## hexagonal ZrCu₃ (P6₃/mmc, No. 194), (0001) surface plane, 6.3 Å thin film
r2SCAN+SOC results
electron work function: 4.2 eV

## tetragonal PtCu₂Al (I-4m2, No. 119), (100) surface plane, 5.6 Å thin film
HISS results
remark: doubtful
electron work function: 4.7 eV

## Sc₄C₂F₃, B substitutional on C in a sheet, 1/8 substitution
DFT-PBEsol results
electron work function: 3.9 eV

## CaCrO3 (Pnma), (001) surface, 5.2 Å film
vdW-DF-C09 results
remark: not the ground state
electron work function: 4.4 eV

## tetragonal ErPdAsP (P4/nmm, No. 129), (100) surface plane, 3.9 Å thin film
DFT-PBEsol results
electron work function: 4.3 eV

## HfCu2 (P6/mmm), (11-20) surface, 6.3 Å film
HSE03 results
electron work function: 4.1 eV

## hexagonal CaPt₆B₂ (P6/mmm, No. 191), (10-11) surface plane, 14.4 Å thin film
SG4 results
electron work function: 4.9 eV

## AsP, Ge substitutional on As in a sheet, 25% Ge doping
r2SCAN+D3(BJ)-ATM results
remark: doubtful
electron work function: 5.2 eV

## cubic LaN₂ (Fm-3m, No. 225), (110) surface plane, 4.1 Å thin film
hybrid DFT (HSE06) results
remark: doubtful: the cells may differ in a second way, such as a distortion that only some of them made, so their differences needn't come from the stated change
electron work function: 3.1 eV

## RuCuAl4 (P4/mmm), (101) surface, 6.7 Å film
DFT (r2SCAN) results
electron work function: 4.3 eV

## Pd₈ZnIn₂, film, in (110) orientation,, ca. 12 Å thick, in the ordered crystal's own setting
HISS results
electron work function: 4.4 eV

## tetragonal Nb₄VRu (P4/mmm, No. 123), (110) surface plane, 11.2 Å thin film
BLYP results
electron work function: 4.0 eV

## Ag2TcBr6, Mg substituting for Ag in a sheet, 1 in 8
hybrid DFT (HSE06) results
remark: doubtful: the cells may differ in a second way, such as a distortion that only some of them made, so their differences needn't come from the stated change
electron work function: 6.4 eV

## tetragonal Hf₂FeCu (P4/mmm, No. 123), (110) surface plane, 8.8 Å thin film
DFT-PBEsol results
electron work function: 4.1 eV

## Sc3BC3, (110) film, about 12 Å thick (on the ordered crystal's own axes), with Mg for the outermost Sc
DFT-PBEsol results
electron work function: 4.4 eV

## In₆TeS₂Se₃, Cl substitutional on Se (site 1 of 3) in a sheet, 16.7% Cl doping
BLYP+D3(BJ) results
remark: doubtful
electron work function: 3.5 eV

## rhombohedral ferric oxide (R-3c, No. 167), (10-11) surface plane, 7.8 Å thin film
DFT-PBEsol results
electron work function: 5.2 eV
measured: Fe2O3 (γ, spinel type, Fd-3m): work function 3.9 eV

## orthorhombic NbPt (Pmma, No. 51), (100) surface plane, 11.5 Å thin film
DFT (r2SCAN) results
electron work function: 4.7 eV

## trigonal Y₃PBi₂ (P-3m1, No. 164), (10-10) surface plane, 7.3 Å thin film
DFT-PBEsol results
electron work function: 3.2 eV

## hexagonal Ti₄BiN₂S (P-6m2, No. 187), (11-20) surface plane, 8.0 Å thin film
DFT (r2SCAN) results
electron work function: 3.8 eV

## Sc2Mn2Ga2C (C2/m), (100) surface, 13.0 Å film
r2SCAN+rVV10 results
remark: doubtful: the run may have ended in a false, metastable or unconverged electronic or spin state
electron work function: 4.1 eV

## MgHfAs2 (R-3m), (11-20) surface, 5.7 Å film
MS1 results
electron work function: 4.3 eV

## hexagonal SrAuBi (P-6m2, No. 187), (11-20) surface plane, 9.5 Å thin film
DFT (r2SCAN) results
electron work function: 3.4 eV

## BaPd2SnSb (P4/nmm), (100) surface, 4.7 Å film
HISS results
electron work function: 3.8 eV

## monoclinic AgBrCl (Cm, No. 8), 2D form, 3L
mBEEF results
remark: doubtful
electron work function: 6.7 eV

## trigonal ZnIr₂Sn₂ (P-3m1, No. 164), (11-20) surface plane, 8.7 Å thin film
r2SCAN+rVV10 results
electron work function: 4.8 eV

## V2AlN (P63/mmc), (11-20) surface, 7.1 Å film
r2SCAN+D3(BJ) results
electron work function: 3.8 eV

## rhombohedral MnFe₂Ni₂ (R-3m, No. 166), (0001) surface plane, 12.0 Å thin film
DFT-PBEsol results
electron work function: 4.7 eV

## HfZrS₂Te₂, Sc substitutional on Hf in a sheet, 1/6 substitution
hybrid DFT (HSE06) results
remark: doubtful
electron work function: 5.6 eV

## monoclinic HfTaNb₂S₈ (C2/m, No. 12), 2D form, layer number N = 1
DFT (r2SCAN) results
electron work function: 5.6 eV

## B11 TiAg (P4/nmm), (101) surface, 5.4 Å film
r2SCAN+SOC results
electron work function: 3.9 eV

## orthorhombic TaMoS₄ (Pmma, No. 51), 2D form, 2L
r2SCAN+D3(BJ) results
electron work function: 6.1 eV